Computed values

Crystal & Space group & System & Functional & Average outward breathing displacement of the defect's nearest neighbours [Å] & Maximum host-atom displacement [Å] \\
\hline
GaZnFe$_4$C$_2$ & P$\bar{6}$m2, #187 & neutral iron on the zinc site, simulation box of 32 atoms & DFT (PBEsol) & -0.011 & 0.023 \\